DFT results

crystal, system, functional, remark, "log₁₀ of the net reaction rate per surface site (s⁻¹) at 150 °C, side reactions ignored", "log₁₀ of the net reaction rate per surface site (s⁻¹) at 250 °C, side reactions ignored", "log₁₀ of the net reaction rate per surface site (s⁻¹) at 350 °C, side reactions ignored", "log₁₀ of the net reaction rate per surface site (s⁻¹) at 450 °C, side reactions ignored"
amorphous SiO2 with 4.1×10¹⁴ OH/cm², "reaction O-H* + Ge2H6 → O-GeH3* + GeH4, A = 1.45 nm², P = 10 Pa", transition-state theory on ωB97M-V//r2SCAN+rVV10, r2SCAN+rVV10 missed its lab check on sticking probabilities; one patch of a glass that a learned potential made; the slab has a lower form; with estimated vibrations, -20.3, -16.4, -13.8, -11.8